DFT results

BiInTe [No. 62], start: r²SCAN by G₀W₀@r²SCAN -> lowest direct QP gap from one-shot GW starting from r2SCAN 1.05 eV, minimum direct gap minus fundamental gap from G0W0 on top of r2SCAN 0.00 eV